Task: estimate the MACE-MPA-0 (machine-learned potential) result for HfZr2NbN4 (R3m).
Answer: formation enthalpy -1.6 eV atom⁻¹

Q: What does DFT (LDA) give for Ga2B2N3As (Pmm2)?
A: The formation enthalpy is -0.1 eV atom⁻¹.

Q: What does SevenNet-l3i5 (machine-learned potential) give for VSe2 (Pa-3) (remark: doubtful: it includes the strain energy of another functional's geometry)?
A: The formation enthalpy is -0.5 eV atom⁻¹.

Q: What does SevenNet-l3i5 (machine-learned potential) give for TiSiO4 (Cmmm)?
A: The formation enthalpy is -2.8 eV atom⁻¹.

Task: estimate the r²SCAN+D4 result for BiSbTe3 (R3m).
Answer: formation enthalpy -0.2 eV atom⁻¹

Q: What does PET-OMat-S (machine-learned potential) give for K2MoCl3Br3 (R3m)?
A: The formation enthalpy is -1.4 eV atom⁻¹.

Task: estimate the MACE-MPA-0 (machine-learned potential) result for BaTaPO2 (P4/mmm).
Answer: formation enthalpy -2.1 eV atom⁻¹

Task: estimate the PBE+U result for CsNiVF6 (Imma).
Answer: formation enthalpy -3.0 eV atom⁻¹

Task: estimate the revPBE+D3(BJ) result for SiGe3 (P3m1).
Answer: formation enthalpy 0.0 eV atom⁻¹

Q: What does AM05 give for MnBi2Te4 (R-3m) (remark: doubtful: it includes the strain energy of another functional's geometry)?
A: The formation enthalpy is -0.1 eV atom⁻¹.

Q: What does PET-OMat-S (machine-learned potential) give for HfNi2Si2 (I4/mmm)?
A: The formation enthalpy is -0.8 eV atom⁻¹.

Task: estimate the PBE+D3 result for HgZnSeTe (R3m).
Answer: formation enthalpy -0.2 eV atom⁻¹